Crystal	Symmetry	Case	Functional	Remark	Result
Ga1 Mg1 Ni2	Fm-3m	-	DFT-PBEsol	-	mean density of states in a window of roughly ±0.4 eV centred on EF 0.573 states/eV per atom
CoNi3Si8	Cmmm	neutral Ni vacancy (site 2 of 2), 24-atom cell	DFT-r2SCAN	-	mean density of states in a window of roughly ±0.4 eV centred on EF 0.233 states/eV per atom
Cu1 S4 Ti2	I41/amd	Ga_Cu defect, 1 of 4 replaced	DFT-PBE	doubtful	mean density of states in a window of roughly ±0.4 eV centred on EF 0.578 states/eV per atom
ordered W0.5Mo0.5N	Cm	-	DFT-PBEsol	-	mean density of states in a window of roughly ±0.4 eV centred on EF 0.525 states/eV per atom
Hf1 N6 Ti5	P2/m	-	DFT-PBEsol	-	mean density of states in a window of roughly ±0.4 eV centred on EF 0.392 states/eV per atom
Pt3In7	Im-3m	Mg substituting for In (4-fold site), 1 in 28	DFT-PBEsol	doubtful	mean density of states in a window of roughly ±0.4 eV centred on EF 0.258 states/eV per atom
Ge2 Si6 Ta3 Ti1	C2	-	DFT-r2SCAN	doubtful: the average over energy may be far from the value at the Fermi level itself, and can even change the other way	mean density of states in a window of roughly ±0.4 eV centred on EF 0.302 states/eV per atom
B2 ruthenium aluminide	-	-	LDA (VWN)	-	mean density of states in a window of roughly ±0.4 eV centred on EF 0.727 states/eV per atom
As4 Ta5	I4/m	-	DFT-PBE	-	mean density of states in a window of roughly ±0.4 eV centred on EF 0.354 states/eV per atom
Mo1 N2 Nb1	P-6m2	W_Mo defect, 1 of 9 replaced	r2SCAN+SOC	-	mean density of states in a window of roughly ±0.4 eV centred on EF 0.407 states/eV per atom
Al6 Cu2 Ru1	Cmmm	Pb_Al defect (next to 2 Cu and 2 Ru), Pb doping level: 8.33%	WC	-	mean density of states in a window of roughly ±0.4 eV centred on EF 0.449 states/eV per atom
As1 Si1 Ta1	P4/nmm	Ge_Si defect, 1 of 8 replaced	DFT-PBE	-	mean density of states in a window of roughly ±0.4 eV centred on EF 0.244 states/eV per atom
Cu1 Zn1	R-3m	In_Zn defect, 1 of 16 replaced	vdW-DF2	-	mean density of states in a window of roughly ±0.4 eV centred on EF 0.253 states/eV per atom
Mo3 S3 Te5 V1	Pm	-	r2SCAN+D3(BJ)	-	mean density of states in a window of roughly ±0.4 eV centred on EF 0.399 states/eV per atom; ΔH_mix relative to VMo3Te8 (Pm) and VMo3S8 (Pm) 11.19 meV/atom
ScTaC2	R-3m	neutral Ta-on-Sc antisite, 28-atom cell	DFT-PBE	-	mean density of states in a window of roughly ±0.4 eV centred on EF 0.180 states/eV per atom
Al1 Co1 Ni1 Ti1	P4mm	W_Ti defect, W doping level: 25%	PW91	-	mean density of states in a window of roughly ±0.4 eV centred on EF 0.806 states/eV per atom
Mo1 O8 Ti1 W2	Cm	N_O defect (site 6 of 8), N doping level: 12.5%	DFT-PBEsol	-	mean density of states in a window of roughly ±0.4 eV centred on EF 0.202 states/eV per atom
Ga3N2As	P3m1	Si substituting for N (site 1 of 2), 1 in 8	LAK	-	mean density of states in a window of roughly ±0.4 eV centred on EF 0.080 states/eV per atom
tetragonal BaFe2As2	I4/mmm	-	DFT-r2SCAN	-	mean density of states in a window of roughly ±0.4 eV centred on EF 0.660 states/eV per atom
Co4 Ni1 Pd1 S8	F-43m	-	DFT-r2SCAN	-	mean density of states in a window of roughly ±0.4 eV centred on EF 0.527 states/eV per atom; ΔH_mix relative to NiCo2S4 (I41/amd) and PdCo2S4 (I41/amd) 7.787 meV/atom
L21 CrFe2Al	-	-	DFT-PBEsol	doubtful	mean density of states in a window of roughly ±0.4 eV centred on EF 0.946 states/eV per atom; spin polarisation of the electronic states near the Fermi level 61.23 %
C1 N5 Ta4 W2	Pm	-	DFT-r2SCAN	-	mean density of states in a window of roughly ±0.4 eV centred on EF 0.248 states/eV per atom
Ba5 Ca1 Li1 N2 Na1	Amm2	-	PBE+D3(BJ)	-	mean density of states in a window of roughly ±0.4 eV centred on EF 0.753 states/eV per atom
C4 Hf2 N1 Nb1 Ti2	Imm2	-	DFT (LDA)	-	mean density of states in a window of roughly ±0.4 eV centred on EF 0.256 states/eV per atom
Mo5 Ta1	Cmmm	Pb_Mo defect (next to 4 Mo and 4 Ta), Pb doping level: 5%	DFT-r2SCAN	-	mean density of states in a window of roughly ±0.4 eV centred on EF 0.553 states/eV per atom
alpha-Zr	P63/mmc	neutral C interstitial, 36-atom cell	DFT (LDA)	-	mean density of states in a window of roughly ±0.4 eV centred on EF 1.038 states/eV per atom
Pt1 W1	P4/mmm	neutral Va_Pt defect, 32-atom host supercell	DFT-PBE	-	mean density of states in a window of roughly ±0.4 eV centred on EF 0.734 states/eV per atom
Cs1 Ta1 Te3	P63/mmc	Ba_Cs defect, 1 of 6 replaced	DFT-PBEsol	doubtful: the cells may differ in a second way, such as a distortion that only some of them made, so their differences needn't come from the stated change	mean density of states in a window of roughly ±0.4 eV centred on EF 0.397 states/eV per atom
TaNb3O8	C2/m	-	WC	-	mean density of states in a window of roughly ±0.4 eV centred on EF 0.469 states/eV per atom
Ge2 Ni1 Pd2 Ru1	P4/nmm	-	DFT (LDA)	-	mean density of states in a window of roughly ±0.4 eV centred on EF 0.612 states/eV per atom
Re1 W3	Pm-3n	-	DFT-PBEsol	-	mean density of states in a window of roughly ±0.4 eV centred on EF 0.688 states/eV per atom
La1 Rh1 Si3	I4mm	-	DFT (LDA)	-	mean density of states in a window of roughly ±0.4 eV centred on EF 0.337 states/eV per atom